With RPBE, we obtain for the bcc-Mo Σ5 (001) twist grain boundary containing W (1.01 at/nm² of solute) (remark: the same calculation in r2SCAN missed its lab check; the solute's site lies off the boundary plane) a segregation energy from its most stable site in bulk Mo (negative if bound) (most stable site) of 0.03 eV.